First-principles data

With DFT-PBEsol, we obtain for FePt2Ni (Pmmm) a ν (Hill average) of 0.309, a vL (polycrystal) of 4.871 km/s, a transverse sound velocity vt of the polycrystalline aggregate of 2.558 km/s and a Debye characteristic temperature from elastic data of 361.3 K.
With DFT-r2SCAN, we obtain for a (100) slab of ordered CdSe0.5Te0.5 (P4/nmm) (8.3 Å thick) a computed energy gap of 1.33 eV.